Computed values

Formula & Symmetry & System & Theory & E$_f$ [eV] \\
\hline
TiRu$_5$Al$_4$ & P4/mmm & neutral aluminum vacancy defect ($\mathrm{Vac_{Al}}$) (site 2 of 2), 40-atom cell, from the pure elements & DFT (r2SCAN) & 4.76 \\